Calculated properties

formula & space group & system & theory & remark & isotropic ²⁷Al hyperfine coupling a [MHz] & axial ²⁷Al hyperfine coupling b (A∥ = a + 2b) [MHz] \\
\hline
aluminium nitride (AlN) & - & ($\mathrm{C_{N}}$ + $\mathrm{C_{N}}$) complex, charge -1, spin 1/2, about Cs symmetry, nucleus: Al with 1 C at 1.91 Å and 3 N at 1.91 to 1.93 Å, 1.91 Å from the atom with the most spin & r2SCAN on HSE06 geometries & the isotropic part lacks core polarization & 10.0 & 1.90 \\
theta-aluminium oxide & C2/m & ($\mathrm{V_{Al}}$ + $\mathrm{N_{O}}$) complex, charge -1, spin 1/2, on the Al site with 4 O at a mean 1.77 Å and the O site with 3 Al at a mean 1.79 Å, about C1 symmetry, nucleus: Al with 5 O at 1.82 to 1.97 Å and 1 N at 2.02 Å, part of the defect, 2.02 Å from the atom with the most spin & PBEsol on HSE06 geometries & this charge is never the stable one; the isotropic part lacks core polarization & -10.3 & 1.33 \\